Calculated properties

1. cubic antiperovskite Ba3SnO, [001] axis strained uniaxially by +3%: LAK energy relative to the unstrained cell 4.480 meV/atom, uniaxial stress, positive in tension 1.576 GPa
2. FeCo5Ga2 (space group I4/mmm), [100] axis strained uniaxially by +2%: SevenNet-0 (machine-learned potential) energy relative to the unstrained cell 2.553 meV/atom, uniaxial stress, positive in tension 3.517 GPa
3. SrLaPt2P2 (space group P-3m1), +2% equibiaxial strain in (0001), other strain components zero: PET-OMat-S (machine-learned potential) energy relative to the unstrained cell 13.64 meV/atom, mean in-plane stress, positive in tension 4.779 GPa
4. V2Cu (space group Fmmm), (001) plane strained biaxially by +1.6%: MACE-MPA-0 (machine-learned potential) energy relative to the unstrained cell 4.756 meV/atom, mean in-plane stress, positive in tension 3.575 GPa
5. MgGeO3 (space group R3), -1.2% biaxial strain in the (0001) plane: GGA-PBEsol energy relative to the unstrained cell 3.908 meV/atom, mean in-plane stress, positive in tension -5.143 GPa
6. GeBi6Te10 (space group R-3m), -1.2% biaxial strain in the (0001) plane: rev-vdW-DF2 energy relative to the unstrained cell 2.008 meV/atom, mean in-plane stress, positive in tension -0.779 GPa
7. beta-cristobalite SiO2 (space group I-42d), +6.75% shear, axes [100] and [001]: non-SCC DFTB (tight binding) energy relative to the unstrained cell 5.546 meV/atom, shear stress 2.038 GPa
8. LiNbIrAl (space group P-42m), +1.6% equibiaxial strain in (100), other strain components zero: PET-MAD-S 1.6 (machine-learned potential) energy relative to the unstrained cell 7.257 meV/atom, mean in-plane stress, positive in tension 4.771 GPa
9. VMo2NbO8 (space group P2/m), +0.5% biaxial strain in the (100) plane: PET-MAD-S 1.6 (machine-learned potential) energy relative to the unstrained cell 0.416 meV/atom, mean in-plane stress, positive in tension 1.237 GPa
10. LuAu2 (space group P6/mmm), [0001] axis strained uniaxially by +2.4%: WC (remark: doubtful) energy relative to the unstrained cell 3.955 meV/atom
11. Nb2Se3 (space group P21/m), (100) plane strained biaxially by +3.6%: MACE-MPA-0 (machine-learned potential) energy relative to the unstrained cell 20.81 meV/atom, mean in-plane stress, positive in tension 4.219 GPa
12. Gd2S3-type Y2O3 (space group Pnma), (001) plane strained biaxially by +1.6%: GGA-PBEsol energy relative to the unstrained cell 5.636 meV/atom, mean in-plane stress, positive in tension 4.554 GPa
13. V6RhGa (space group Pm-3), (110) plane strained biaxially by -0.75%: PET-OMAD-S (machine-learned potential) energy relative to the unstrained cell 1.324 meV/atom, mean in-plane stress, positive in tension -2.200 GPa
14. PbCdSTe (space group R3m), (0001) plane strained biaxially by +1.5%: GGA-PBEsol energy relative to the unstrained cell 2.963 meV/atom, mean in-plane stress, positive in tension 1.226 GPa
15. Pd3Ni3Ag2AuSn6 (space group R3), (10-10) plane strained biaxially by -1%: PET-OMAD-S (machine-learned potential) energy relative to the unstrained cell 2.166 meV/atom, mean in-plane stress, positive in tension -1.973 GPa
16. GeSb2Te4, two-dimensional (2D) nanosheet, uniaxial Δa/a0 = -1%, with a the shortest lattice vector: MACE-MPA-0 (machine-learned potential) energy relative to the unstrained cell 0.408 meV/atom, uniaxial stress, positive in tension -0.579 N/m